- MoCo$_2$Al (Fm$\bar{3}$m), neutral Al on the Co site (Al$_{\mathrm{Co}}$), 32-atom cell: r2SCAN mean density of states in a window of roughly ±0.4 eV centred on E$_F$ 0.456 states/eV per atom, spin polarization near the Fermi level 86.25 %, net spin magnetization integrated over the cell 23.94 Bohr magnetons, maximum atom-resolved spin moment 1.465 Bohr magnetons
- Pt$_5$SnSb (P4/mmm): r2SCAN-L mean density of states in a window of roughly ±0.4 eV centred on E$_F$ 0.389 states/eV per atom
- Zr$_2$V$_3$Ir (P6$_3$/mmc): LDA mean density of states in a window of roughly ±0.4 eV centred on E$_F$ 1.087 states/eV per atom
- ScSe$_5$ (Cmcm), S dopant on a Se site (S$_{\mathrm{Se}}$) (3-fold site), 1 in 30: r2SCAN+D3(BJ) (remark: doubtful: the cells may differ in a second way, such as a distortion that only some of them made, so their differences needn't come from the stated change) mean density of states in a window of roughly ±0.4 eV centred on E$_F$ 0.439 states/eV per atom
- Au$_{13}$Cu$_3$ (Amm2): HSE06 mean density of states in a window of roughly ±0.4 eV centred on E$_F$ 0.240 states/eV per atom
- Pt$_5$GeP (P4/mmm): BLYP mean density of states in a window of roughly ±0.4 eV centred on E$_F$ 0.449 states/eV per atom
- Hf$_5$NbN$_6$ (R32), Ti dopant on a Hf site (Ti$_{\mathrm{Hf}}$) (site 2 of 2), 1 in 20: PBEsol mean density of states in a window of roughly ±0.4 eV centred on E$_F$ 0.284 states/eV per atom
- PtPdCu$_6$ (P4/mmm), neutral Cu on the Pd site (Cu$_{\mathrm{Pd}}$), 32-atom cell: r2SCAN+SOC mean density of states in a window of roughly ±0.4 eV centred on E$_F$ 0.368 states/eV per atom
- Y3Ni7Ge4 (C2/m), neutral Ni-on-Ge antisite (6-fold site), 28-atom cell: HSE06 mean density of states in a window of roughly ±0.4 eV centred on E$_F$ 0.476 states/eV per atom
- UFe4Sn2 (P42/mnm): PBEsol (remark: doubtful) mean density of states in a window of roughly ±0.4 eV centred on E$_F$ 1.244 states/eV per atom, spin polarization near the Fermi level -42.45 %, maximum atom-resolved spin moment 2.004 Bohr magnetons
- Sc$_3$Fe$_2$RuSi$_3$ (Amm2): r2SCAN (remark: doubtful: it relaxed to a cell whose proportions differ from the given one's by over 8%) mean density of states in a window of roughly ±0.4 eV centred on E$_F$ 0.637 states/eV per atom, spin polarization near the Fermi level -28.20 %, maximum atom-resolved spin moment 2.557 Bohr magnetons
- CaLa3Pt8 (R3m): rev-vdW-DF2 mean density of states in a window of roughly ±0.4 eV centred on E$_F$ 0.541 states/eV per atom
- Sr$_2$PdZn$_5$ (P2$_1$/m), Ni dopant on a Zn site (Ni$_{\mathrm{Zn}}$) (3-fold site), 1 in 20: optPBE-vdW mean density of states in a window of roughly ±0.4 eV centred on E$_F$ 0.491 states/eV per atom
- Nb2Cr3Al (R-3m), Sn substituting for Al, 1 in 4: HSE06 mean density of states in a window of roughly ±0.4 eV centred on E$_F$ 0.429 states/eV per atom
- Mo$_2$Se$_3$Te (P$\bar{1}$): HSE06+D3(BJ) mean density of states in a window of roughly ±0.4 eV centred on E$_F$ 0.183 states/eV per atom
- YPd$_8$Cu$_4$ (C2/m), neutral missing Cu atom (v$_{\mathrm{Cu}}$), 26-atom cell: r2SCAN+D3(BJ) mean density of states in a window of roughly ±0.4 eV centred on E$_F$ 0.820 states/eV per atom
- AuCuIn$_4$ (P4/mmm): HSE06 mean density of states in a window of roughly ±0.4 eV centred on E$_F$ 0.315 states/eV per atom
- MgRh6Si4 (P-6m2), neutral Rh vacancy (5-fold site), 33-atom cell: r2SCAN mean density of states in a window of roughly ±0.4 eV centred on E$_F$ 0.351 states/eV per atom
- Zr$_2$Nb$_3$Fe (R$\bar{3}$m), Sc dopant on a Nb site (Sc$_{\mathrm{Nb}}$), 8.33% Sc: r2SCAN+rVV10 mean density of states in a window of roughly ±0.4 eV centred on E$_F$ 0.846 states/eV per atom
- damiaoite (PtIn$_2$), Cu dopant on an In site (Cu$_{\mathrm{In}}$), 1 in 16: HSE06 mean density of states in a window of roughly ±0.4 eV centred on E$_F$ 0.339 states/eV per atom
- Y$_5$SnTe$_4$ (I4/m), neutral missing Te atom (v$_{\mathrm{Te}}$), 30-atom cell: r2SCAN mean density of states in a window of roughly ±0.4 eV centred on E$_F$ 0.490 states/eV per atom
- IrRhZnAl (F$\bar{4}$3m), Ag dopant on a Rh site (Ag$_{\mathrm{Rh}}$), 1 in 8: HSE06 mean density of states in a window of roughly ±0.4 eV centred on E$_F$ 0.207 states/eV per atom
- Mg$_6$YAg$_4$ (P$\bar{6}$m2): GAM mean density of states in a window of roughly ±0.4 eV centred on E$_F$ 0.436 states/eV per atom
- BaMg$_2$Au$_2$ (I4/mmm), neutral native Au interstitial (Au$_{\mathrm{i}}$), 25-atom cell: r2SCAN-L mean density of states in a window of roughly ±0.4 eV centred on E$_F$ 0.502 states/eV per atom
- Cu3Au-type Ni$_3$In: PBEsol mean density of states in a window of roughly ±0.4 eV centred on E$_F$ 1.145 states/eV per atom, spin polarization near the Fermi level -27.39 %, maximum atom-resolved spin moment 0.243 Bohr magnetons
- Cu$_3$AsS$_4$ (P$\bar{4}$3m), Ge dopant on a S site (Ge$_{\mathrm{S}}$), 1 in 16: MS-PBEl (remark: doubtful: the average over energy may be far from the value at the Fermi level itself, and can even change the other way) mean density of states in a window of roughly ±0.4 eV centred on E$_F$ 0.363 states/eV per atom
- VS (P$\bar{6}$m2), Ti dopant on a vanadium site (Ti$_{\mathrm{V}}$), 1 in 18: TASK mean density of states in a window of roughly ±0.4 eV centred on E$_F$ 0.669 states/eV per atom
- BiSb2GaTe6 (P1), neutral Sb vacancy (site 1 of 2), 30-atom cell: rVV10 mean density of states in a window of roughly ±0.4 eV centred on E$_F$ 0.426 states/eV per atom
- AuCu$_2$In$_4$ (P$\bar{1}$): HSE06 mean density of states in a window of roughly ±0.4 eV centred on E$_F$ 0.306 states/eV per atom
- BaSr$_2$SnN (P2/m), Y dopant on a Ba site (Y$_{\mathrm{Ba}}$), 1 in 6: HSE06 mean density of states in a window of roughly ±0.4 eV centred on E$_F$ 0.692 states/eV per atom
- AuIn (P6$_3$/mmc), Hg dopant on an In site (Hg$_{\mathrm{In}}$), 1 in 16: GAM mean density of states in a window of roughly ±0.4 eV centred on E$_F$ 0.422 states/eV per atom
- Zr$_6$Bi$_2$As (P31m), Y dopant on a Zr site (Y$_{\mathrm{Zr}}$) (11-fold site), 1 in 18: r2SCAN mean density of states in a window of roughly ±0.4 eV centred on E$_F$ 0.726 states/eV per atom